compound & symmetry & system & functional & remark & result \\
\hline
4H-silicon carbide & P6₃mc, No. 186 & arsenic interstitial, 4H, q = 0, 1 unpaired electron, 1×10²⁰ cm⁻³, averaged over crystal directions & PBEsol (partly with r2SCAN force constants) + T-matrix and Boltzmann transport & the same calculation in r2SCAN missed its lab check; leaves out scattering by the defect's spin or reorientation; from a small supercell, whose images affect the defect strongly; rough, as a distortion around the defect is nearly unstable & phonon heat conductivity at a temperature of 200 K 197 W/(m·K); phonon heat conductivity at a temperature of 400 K 96.7 W/(m·K); phonon heat conductivity at a temperature of 600 K 68.8 W/(m·K) \\
N_O + H near the interface of amorphous Al₂O₃ on amorphous InGa₃Zn₂O₈ & - & 0.2 Å from interface 1 on the amorphous InGa₃Zn₂O₈ side & r²SCAN & one site in one model; a nearby site is lower; a lower state of another sort isn't counted; includes a wider rearrangement of the stack; the passivant doesn't stay bonded at the defect; its depth differs with its charge; not checked against measurements & Eb(H) at constant q = +3 (vs. free H atom, Eb > 0 means bound) 3.66 eV \\